Computed values

Cu₃Pt [#129] ((001) in-plane biaxial strain of +1.2%) was studied in MEAM (force field), where its V/N equals 13 Å³/atom.
Within r²SCAN, SnGaZn₂Co₂ [#38] is found to have a V/N of 16 Å³/atom.
Na₂TeCl₄Br₂ [#139] was studied in GGA-PBEsol, where its V/N equals 29 Å³/atom.
Rh3NiAl6 [Amm2] (at 4 GPa) was studied in CHGNet 0.3.0 (machine-learned potential), where its V/N equals 13 Å³/atom.